Computed values

Ag7Cd4ZnGe4S16 (P1) | r²SCANh | formation energy -0.5 eV atom⁻¹
strontium zirconium telluride SrZrTe3 (Pnma) | r²SCAN+rVV10 | formation energy -1.4 eV atom⁻¹
calcium lead oxide Ca6PbO8 (Fm-3m) | DFT (r2SCAN) | formation energy -2.8 eV atom⁻¹
L12 ZrPt3 (Pm-3m) | DFT (r2SCAN) | formation energy -1.1 eV atom⁻¹; vs experiment: ZrPt3 (P63/mmc): formation enthalpy = -552 kJ/mol, or -1.43 eV/atom (298 K)
dicalcium silicate (Fd-3m) | hybrid DFT (HSE06) | formation energy -2.9 eV atom⁻¹; vs experiment: Ca2SiO4 (β, P21/c): formation enthalpy = -538 kcal/mol (single crystal, 298 K)
CuHgAuSnTe4 (I-4) | r²SCAN+rVV10 | formation energy -0.1 eV atom⁻¹
Ba3Sn2O7 (I4/mmm) | hybrid DFT (HSE06) | formation energy -2.3 eV atom⁻¹
half-Heusler LiMgP (F-43m) | r²SCAN+rVV10 | formation energy -0.9 eV atom⁻¹